Computed values

## HfSn2WSe8 (No. 156)
mBEEF results
remark: doubtful: it includes the strain energy of another functional's geometry
ΔH_f: -0.5 eV/atom

## InNiGaF6 (P312)
PBEsol results
ΔH_f: -2.1 eV/atom

## Sc4PbAsTe2 (P2/m)
PBEsol results
ΔH_f: -1.1 eV/atom

## CsAsH4 (No. 5)
RPA@r2SCAN results
remark: doubtful: it includes the strain energy of another functional's geometry
ΔH_f: 0.0 eV/atom

## Cu2CdSnS2Se2 (No. 38)
HSE06 results
ΔH_f: -0.5 eV/atom

## MgFe2O3 (No. 12)
PBEsol results
ΔH_f: -1.5 eV/atom

## CoCu3 (Cmmm)
PBEsol results
ΔH_f: 0.1 eV/atom

## Zr3GaC (Pm-3m)
PET-OMat-S (machine-learned potential) results
ΔH_f: -0.6 eV/atom

## CoZn2Ge (No. 194)
r2SCAN results
ΔH_f: -0.1 eV/atom

## Ca3La6BC2Ga3 (C2/m)
r2SCAN results
ΔH_f: -0.2 eV/atom

## La4CoPdN4 (No. 65)
PBEsol results
ΔH_f: -1.2 eV/atom

## Ba4TeSI2 (No. 74)
HSE06 results
remark: doubtful: it includes the strain energy of another functional's geometry
ΔH_f: -1.9 eV/atom